Q: What does DFT-PBEsol give for Hf₃VN (Cmcm)?
A: The formation energy per atom is -0.69 eV per atom.

Task: estimate the MACE-MPA-0 (machine-learned potential) result for Mg3SSe2 (Cc).
Answer: wavenumber of the lowest-lying optical phonon at the Brillouin zone centre (negative if imaginary) 61.77 1/cm

Q: What does DFT (r2SCAN) give for La₄RhGa₃ (Pmm2)?
A: The near-Fermi-level density of states (DOS, window half-width ≈ 0.4 eV) is 0.883 states/eV per atom.

Q: What does DFT (r2SCAN) give for La₂Pt₃AgSi₄ (P4̄m2)?
A: The formation energy per atom is -1.03 eV per atom.

Task: estimate the hybrid DFT (HSE06) result for a (101̄0)-oriented Sr₂CaAg₃ surface (P3̄m1) (13.9 Å film) (remark: doubtful: it includes the strain energy of another functional's geometry).
Answer: γ_surf 0.58 J/m2

Task: estimate the DFT (LDA) result for ordered SnSi₂.₅Ge₀.₅C₃ (Cm) (remark: doubtful: it includes the strain energy of another functional's geometry).
Answer: formation energy per atom 0.24 eV per atom

Q: What does DFT (r2SCAN) give for Al substituting for Nb (5-fold site) in γ-Nb4N3 (I4/mmm) (1 in 20)?
A: The lattice parameter along the a axis is 4.378 angstrom, the unit cell dimension c is 8.615 angstrom, the ⟨d⟩ from the doped site to its 5 NNs is 2.058 angstrom and the relative variation of the volume per atom is -0.834 %.

Q: What does DFT-PBEsol give for a neutral Pd-on-Mn antisite in MnPd2Ga (P4/mmm) (32-atom cell)?
A: The near-Fermi-level density of states (DOS, window half-width ≈ 0.4 eV) is 0.424 states/eV per atom, the spin polarization P close to the Fermi level is -55.24 %, the total magnetization of the cell is 30.21 Bohr magnetons and the largest local spin magnetic moment μ_spin is 3.912 Bohr magnetons.

Q: What does HSE06+D3 give for a sheet of SbS2 (C2/m) (2 layers)?
A: The calculated minimum direct band gap is 2.562 eV.

Task: estimate the HSEsol result for a (001) film of ScSe₂ (about 10 Å thick).
Answer: electron affinity (EA) 4.04 eV

Task: estimate the DFT (r2SCAN) result for Mg₂NiAg (Fm3̄m).
Answer: formation energy per atom -0.10 eV per atom

Task: estimate the HISS result for V_Pd× (site 4 of 7) in Pd₁₃In₃ (Amm2) (32-atom cell).
Answer: near-Fermi-level density of states (DOS, window half-width ≈ 0.4 eV) 0.400 states/eV per atom

Task: estimate the PET-OMat-S (machine-learned potential) result for Ru_Ga× (11-fold site) in URuGa₅ (P4/mmm) (28-atom cell, from the pure elements).
Answer: E_f 1.44 eV

Q: What does rVV10 give for Se_Br in titanium oxybromide (Pmmn) (1 in 8)?
A: The substitutional energy is 0.89 eV.

Q: What does optB86b-vdW give for In_Tl in Tl₂ZrBr₆ (R3̄) (1 in 8) (remark: doubtful: it includes the strain energy of another functional's geometry)?
A: The substitutional energy is 0.32 eV.

Q: What does DFT-PBEsol give for V_In× in Ca₃Mg₃In₂ (P6̄2m) (24-atom cell)?
A: The near-Fermi-level density of states (DOS, window half-width ≈ 0.4 eV) is 0.727 states/eV per atom.

Task: estimate the DFT (r2SCAN) result for Te_Ga× (site 1 of 2) in ordered In₀.₆₂₅Ga₀.₃₇₅Te (I4/mmm) (32-atom cell).
Answer: avg. 1NN radial relaxation around the defect (+ outward, − inward) 0.154 angstrom and max. displacement of host atoms 0.220 angstrom

Q: What does DFT (r2SCAN) give for CdSbSe₂I (C2/m)?
A: The calculated minimum direct band gap is 1.454 eV.

Q: What does v2-sregTM give for Au_Cu in Ba₂Sr₂Cu (P4/mmm) (25% Au)?
A: The near-Fermi-level density of states (DOS, window half-width ≈ 0.4 eV) is 1.148 states/eV per atom.

Q: What does DFT (r2SCAN) give for Alᵢ× in Mg₃Al₂Se₆ (R3) (33-atom cell, from the pure elements)?
A: The E_f is 2.19 eV.

Q: What does SevenNet-0 (machine-learned potential) give for MgYAuCu (F-43m) (remark: without LO-TO splitting)?
A: The highest-frequency Γ mode without LO–TO splitting is 199 1/cm.

Q: What does DFT (r2SCAN) give for a (100)-oriented ZrRu₂Si₂ surface (I4/mmm) (8.1 Å film)?
A: The γ_surf is 2.57 J/m2.

Task: estimate the hybrid DFT (HSE06) result for a neutral Pt vacancy in Pt2CuGa (I4/mmm) (32-atom cell).
Answer: near-Fermi-level density of states (DOS, window half-width ≈ 0.4 eV) 0.214 states/eV per atom

Q: What does hybrid DFT (HSE06) give for Bi substituting for Sn (site 1 of 4) in SnSiGe2 (P3m1) (1 in 12) (remark: doubtful)?
A: The total magnetization of the cell is 0.500 Bohr magnetons and the largest local spin magnetic moment μ_spin is 0.021 Bohr magnetons.